NpNi₂Ge₂ [I4/mmm, no. 139] by PBEsol+SOC → electronic DOS in a window of about ±0.4 eV centered on the Fermi energy 1.590 states/eV per atom, largest on-site spin moment 3.147 μB, largest orbital moment magnitude on any atom 3.252 μB
VMoP₂ [P3̄m1, no. 164] by r2SCAN meta-GGA → electronic DOS in a window of about ±0.4 eV centered on the Fermi energy 0.506 states/eV per atom, ΔE vs. P63/mmc order 37.99 meV per atom
BaMgAu₂Zn [F222, no. 22], chemically ordered, F222 by DFT (PBEsol) → electronic DOS in a window of about ±0.4 eV centered on the Fermi energy 0.471 states/eV per atom, ΔE vs. I4̄m2 order 3.380 meV per atom
Sr4PdCuZn2 [P-62m] by DFT (PBEsol) (remark: doubtful) → electronic DOS in a window of about ±0.4 eV centered on the Fermi energy 0.716 states/eV per atom, ΔE vs. P6̄m2 order 0.802 meV per atom